DFT results

Ba2SrNa (F-43m) | DFT (PBEsol) | calculated band gap 0.00 eV